| Crystal | Symmetry | Method | Result |
|---|---|---|---|
| Al5 Bi3 O12(110) slab | Ia-3d, no. 230 | r2SCAN | surface formation energy 1.35 J/m² |
| bismuth orthoborate | P2$_1$/c, no. 14 | DD-RSH-CAM with spin-orbit coupling | computed bandgap energy 5.01 eV |
| Cu2ZnSiTeSe3 | Cm | HSE06 | ΔE$_f$ -0.48 eV atom⁻¹ |
| Hf5TiC5 | C2/m | r2SCAN | average volume per atom 13.2 Å^3/atom |